Sc$_3$ZnAl$_3$Si$_2$ (space group P-62m, hexagonal); DFT (PBEsol); density of states within about 0.2 eV of the Fermi level: 0.531 states/eV per atom; shear modulus (Hill average): 64.00 GPa; Young's modulus (Hill average): 158.4 GPa; elastic constant C11: 177.2 GPa; elastic constant C12: 65.18 GPa; elastic constant C13: 62.89 GPa
Li$_2$CdTl (space group F-43m, cubic), (110) surface plane, 9.5 Å thick; DFT (PBEsol); density of states within about 0.2 eV of the Fermi level: 0.410 states/eV per atom
Au$_3$Sb$_2$ (space group P-3m1, trigonal); DFT (PBEsol); density of states within about 0.2 eV of the Fermi level: 0.408 states/eV per atom
FeRh4Si2 (space group R-3m), (0001) surface, 6.6 Å film; hybrid DFT (HSE06); density of states within about 0.2 eV of the Fermi level: 0.412 states/eV per atom; spin polarisation near the Fermi level: -55.06 %; largest spin moment on one atom: 3.641 μB
Mg$_5$Zn (space group P4/mmm, tetragonal); r²SCAN-L; density of states within about 0.2 eV of the Fermi level: 0.423 states/eV per atom
Ti$_5$CN$_4$ (space group I4/mmm, tetragonal), (110) surface plane, 6.3 Å thick; DFT (PBEsol); density of states within about 0.2 eV of the Fermi level: 0.348 states/eV per atom
Y$_3$RhPd$_2$InSn$_2$ (space group Amm2, orthorhombic), (110) surface plane, 7.1 Å thick; DFT (r2SCAN); density of states within about 0.2 eV of the Fermi level: 0.464 states/eV per atom
Ru$_2$AlP (space group Cmcm, orthorhombic); DFT (PBEsol); density of states within about 0.2 eV of the Fermi level: 0.365 states/eV per atom
Sr$_6$RhSb$_2$ (space group P-62m, hexagonal); r²SCAN+SOC; density of states within about 0.2 eV of the Fermi level: 0.750 states/eV per atom
Mn$_3$Co$_4$Ga (space group I4/mmm, tetragonal), (100) surface plane, 6.0 Å thick; HSEsol; density of states within about 0.2 eV of the Fermi level: 0.306 states/eV per atom; spin polarisation near the Fermi level: 3.54 %; largest spin moment on one atom: 3.886 μB
Sc$_3$BiTe$_2$ (space group I4/mmm, tetragonal); r²SCAN-L; density of states within about 0.2 eV of the Fermi level: 0.692 states/eV per atom
CuAu$_5$Sn$_4$, thin film exposing the (110) face, thickness ~12 Å, Si replacing the outermost Sn atoms; vdW-DF2; density of states within about 0.2 eV of the Fermi level: 0.427 states/eV per atom
Hf$_2$FeCu (space group Fm-3m, cubic), (110) surface plane, 6.7 Å thick; r²SCAN+rVV10; density of states within about 0.2 eV of the Fermi level: 0.654 states/eV per atom; spin polarisation near the Fermi level: -11.91 %; largest spin moment on one atom: 1.826 μB
Fe$_2$Ga$_2$S$_5$ (space group P6$_3$/mmc, hexagonal), nanosheet, number of layers: 2; rVV10 (remark: not the ground state; doubtful: the cells may differ in a second way, such as a distortion that only some of them made, so their differences needn't come from the stated change); density of states within about 0.2 eV of the Fermi level: 0.545 states/eV per atom
NbW$_2$Mo (space group Fm-3m, cubic), (110) surface plane, 9.0 Å thick; DFT (r2SCAN) (remark: doubtful); density of states within about 0.2 eV of the Fermi level: 0.654 states/eV per atom
NbRu$_5$Al$_4$ (space group P4/mmm, tetragonal); DFT (r2SCAN); density of states within about 0.2 eV of the Fermi level: 0.571 states/eV per atom